Computed values

## 4H-SiC [P63mc, no. 186], nearest-neighbor F_C–V_Si pair, 4H polytype, charge 0, spin 1/2, on the hexagonal site of C and the quasi-cubic site of Si, about C1 symmetry, nucleus: C with 4 Si at 1.88 to 1.90 Å, 2.93 Å from the atom with the most spin
HSE06 results
smallest-magnitude principal value of the ¹³C hyperfine tensor: 9.08 MHz
¹³C hyperfine tensor eigenvalue with the second-largest absolute value: 9.13 MHz
¹³C hyperfine tensor eigenvalue with the largest absolute value: 26.2 MHz
core-polarization contribution to the ¹³C isotropic hyperfine coupling constant: -6.04 MHz

## C [Fd-3m], Mg on C's site, charge 0, spin 1, about C3v symmetry, nucleus: C with 4 C at 1.53 to 1.55 Å, 2.3 Å from the atom with the most spin, mean of 9 alike
HSE06 results
smallest-magnitude principal value of the ¹³C hyperfine tensor: 10.7 MHz
¹³C hyperfine tensor eigenvalue with the second-largest absolute value: 10.8 MHz
¹³C hyperfine tensor eigenvalue with the largest absolute value: 18.2 MHz
core-polarization contribution to the ¹³C isotropic hyperfine coupling constant: -2.33 MHz